Simulation summary

HfTaSe3Te (P3m1) by rVV10 => DOS near E_F (about ±0.2 eV) 0.475 states/eV per atom, polycrystalline shear modulus in the Voigt-Reuss-Hill approximation 23.88 GPa, E_Hill 59.03 GPa, C11 107.3 GPa, C12 24.66 GPa, C13 13.09 GPa
CrMoP₈ (C2, No. 5) by DFT-LDA => DOS near E_F (about ±0.2 eV) 0.162 states/eV per atom
MnAuAg (I4mm, No. 107) by rMS-RPBEl => DOS near E_F (about ±0.2 eV) 0.316 states/eV per atom, ⟨v_F⟩ 8.108 10⁵ m/s, near-E_F spin polarization -10.27 %, largest on-site spin moment 4.022 μB
Ru₃Al₂B₂ (Cmmm, No. 65) by HSE => DOS near E_F (about ±0.2 eV) 0.207 states/eV per atom
Co₃Ni (P6₃/mmc, No. 194), at 8 GPa by PBEsol+SOC => DOS near E_F (about ±0.2 eV) 0.650 states/eV per atom, largest on-site spin moment 1.591 μB, maximum absolute local orbital moment 0.063 μB
PtInSi (P4/nmm, No. 129) by vdW-DF2 => DOS near E_F (about ±0.2 eV) 0.330 states/eV per atom
Ni₇Co (R-3m, No. 166), on the lattice of Fe7Co by HSE => DOS near E_F (about ±0.2 eV) 0.508 states/eV per atom, near-E_F spin polarization -57.92 %, largest on-site spin moment 2.171 μB
TiCo (Pnma, No. 62) by GGA-PBEsol => DOS near E_F (about ±0.2 eV) 0.837 states/eV per atom
CuCN₂ (R-3m, No. 166), -4.5% uniaxial strain along [0001], other dimensions held by GGA-PBEsol => DOS near E_F (about ±0.2 eV) 0.458 states/eV per atom, ⟨v_F⟩ 4.123 10⁵ m/s, energy difference ΔE with respect to the unstrained lattice 26.73 meV/atom, uniaxial normal stress (compression negative) -19.66 GPa
Mn4N (Pm-3m) by GGA-PBEsol (remark: doubtful) => DOS near E_F (about ±0.2 eV) 0.970 states/eV per atom, near-E_F spin polarization 59.77 %, largest on-site spin moment 3.049 μB; vs experiment: ordered moment = 3.8 μB (for Mn, 1a site)
Cs₂MgPbP₂ (P-4m2, No. 115), on the lattice of Cs2MgCdP2 by GGA-PBEsol => DOS near E_F (about ±0.2 eV) 0.227 states/eV per atom
SrCuMnGe₂ (I-4m2, No. 119) by SCAN => DOS near E_F (about ±0.2 eV) 0.317 states/eV per atom, near-E_F spin polarization 10.37 %, largest on-site spin moment 3.641 μB
TaSnS₂Se₂ (P-3m1, No. 164) by HSE => DOS near E_F (about ±0.2 eV) 0.316 states/eV per atom
ZnHg2SSe2 (P3m1), at 3 GPa by MS-B86bl => DOS near E_F (about ±0.2 eV) 0.415 states/eV per atom
InBi (P4/nmm), +1.6% biaxial strain in the (110) plane by WC (remark: doubtful: the k-mesh, or the interpolation on it, may be too coarse) => DOS near E_F (about ±0.2 eV) 0.264 states/eV per atom, ⟨v_F⟩ 5.722 10⁵ m/s
Ti₄WCo (Cmmm, No. 65) by HISS+SOC => DOS near E_F (about ±0.2 eV) 0.876 states/eV per atom
Cr7Sn (I4/mmm) by GGA-PBEsol (remark: doubtful) => DOS near E_F (about ±0.2 eV) 0.516 states/eV per atom, near-E_F spin polarization -34.54 %, polycrystalline shear modulus in the Voigt-Reuss-Hill approximation 110.0 GPa, E_Hill 273.4 GPa, C11 310.2 GPa, C12 113.0 GPa
NiFe₃O₆ (Cmmm, No. 65), -4.5% uniaxial strain along [001] by r²SCAN (remark: doubtful) => DOS near E_F (about ±0.2 eV) 0.229 states/eV per atom, near-E_F spin polarization -37.00 %, energy difference ΔE with respect to the unstrained lattice 18.36 meV/atom
PdCd (Pm-3m, No. 221) by MS1 => DOS near E_F (about ±0.2 eV) 0.403 states/eV per atom
AgNi (P4/mmm, No. 123) by GGA-PBEsol => DOS near E_F (about ±0.2 eV) 1.413 states/eV per atom, ⟨v_F⟩ 2.504 10⁵ m/s, near-E_F spin polarization -57.90 %, polycrystalline shear modulus in the Voigt-Reuss-Hill approximation 53.60 GPa, E_Hill 144.6 GPa, C11 240.5 GPa
SnWSSe3 (Pm) by r²SCAN => DOS near E_F (about ±0.2 eV) 0.225 states/eV per atom
Zr₃Ti₃GaBi₂ (P-62m, No. 189), +2.4% biaxial strain in the (0001) plane, other dimensions held by vdW-DF3-opt2 => DOS near E_F (about ±0.2 eV) 0.408 states/eV per atom
SrAuAs (P-6m2), -1.2% biaxial strain in the (0001) plane by GGA-PBEsol => DOS near E_F (about ±0.2 eV) 0.281 states/eV per atom, ⟨v_F⟩ 4.012 10⁵ m/s, energy difference ΔE with respect to the unstrained lattice 4.510 meV/atom, avg. in-plane stress (+ = tension) -2.448 GPa
PdZnO₂ (R-3m, No. 166), +5.4% shear strain between [1-100] and [0001] by HSE => DOS near E_F (about ±0.2 eV) 0.432 states/eV per atom, ⟨v_F⟩ 6.562 10⁵ m/s